formula	symmetry	theory	result
Sc4Ir2Al	R-3m, no. 166	r2SCAN	mean Bader basin volume (Sc) 11.6 Å³; mean Bader basin volume (Ir) 35.0 Å³; mean Bader basin volume (Al) 18.3 Å³
KUSe2Cl	P2_1/m, no. 11	r²SCAN+rVV10	mean Bader basin volume (K) 21.5 Å³; mean Bader basin volume (U) 20.7 Å³; mean Bader basin volume (Se) 37.7 Å³; mean Bader basin volume (Cl) 36.6 Å³
Zr6CoGe2	P-62m, no. 189	r2SCAN	mean Bader basin volume (Zr) 17.3 Å³; mean Bader basin volume (Co) 21.4 Å³; mean Bader basin volume (Ge) 25.4 Å³
Ni4Cu2Zn3	C2/m, no. 12	r2SCAN	mean Bader basin volume (Ni) 11.7 Å³; mean Bader basin volume (Cu) 11.4 Å³; mean Bader basin volume (Zn) 11.1 Å³
Li5VO(PO4)2	Ibam, no. 72	r²SCAN+U	mean Bader basin volume (Li) 3.1 Å³; mean Bader basin volume (V) 7.8 Å³; mean Bader basin volume (P) 2.7 Å³; mean Bader basin volume (O) 15.3 Å³
TiTaAuC	R3m, no. 160	r2SCAN	mean Bader basin volume (Ti) 9.7 Å³; mean Bader basin volume (Ta) 12.8 Å³; mean Bader basin volume (Au) 22.8 Å³; mean Bader basin volume (C) 11.9 Å³
CdInI3	C2/m, no. 12	r²SCAN+rVV10	mean Bader basin volume (Cd) 22.3 Å³; mean Bader basin volume (In) 33.5 Å³; mean Bader basin volume (I) 47.2 Å³
Ba4ZnTiTa2O12	P4/mmm	r2SCAN	mean Bader basin volume (Ba) 21.0 Å³; mean Bader basin volume (Zn) 8.6 Å³; mean Bader basin volume (Ti) 7.1 Å³; mean Bader basin volume (Ta) 8.9 Å³; mean Bader basin volume (O) 12.6 Å³
Mn3Pd5	P4/mmm	r2SCAN	mean Bader basin volume (Mn) 11.1 Å³; mean Bader basin volume (Pd) 17.0 Å³
Sr3Al2WO9	P-3m1, no. 164	r2SCAN	mean Bader basin volume (Sr) 14.9 Å³; mean Bader basin volume (Al) 3.2 Å³; mean Bader basin volume (W) 8.3 Å³; mean Bader basin volume (O) 12.3 Å³
Y2CuGe2O8	Cm	r²SCAN+U	mean Bader basin volume (Y) 12.4 Å³; mean Bader basin volume (Cu) 9.8 Å³; mean Bader basin volume (Ge) 7.1 Å³; mean Bader basin volume (O) 13.2 Å³
LaNiPdSn2	P4/nmm, no. 129	r2SCAN	mean Bader basin volume (La) 23.1 Å³; mean Bader basin volume (Ni) 16.6 Å³; mean Bader basin volume (Pd) 23.0 Å³; mean Bader basin volume (Sn) 22.7 Å³
Ni3FeTe4	P-43m, no. 215	r2SCAN	mean Bader basin volume (Ni) 14.9 Å³; mean Bader basin volume (Fe) 12.6 Å³; mean Bader basin volume (Te) 31.0 Å³
KAgSeCl6	P312, no. 149	r²SCAN+rVV10	mean Bader basin volume (K) 21.8 Å³; mean Bader basin volume (Ag) 19.6 Å³; mean Bader basin volume (Se) 13.6 Å³; mean Bader basin volume (Cl) 32.0 Å³
FeIr3	P4/mmm, no. 123	r2SCAN	mean Bader basin volume (Fe) 9.5 Å³; mean Bader basin volume (Ir) 15.1 Å³
Mn2NiSn3	Cmmm, no. 65	r2SCAN	mean Bader basin volume (Mn) 13.0 Å³; mean Bader basin volume (Ni) 14.4 Å³; mean Bader basin volume (Sn) 24.7 Å³